Within GGA-PBE, the neutral carbon vacancy (V(C)) (next to 6 Ta) in TiTaAlC (titanium tantalum aluminum carbide) [P3̄m1, trigonal] (32-atom cell, from the pure elements) (remark: doubtful: it includes the strain energy of another functional's geometry) is found to have a formation energy of 2.74 eV.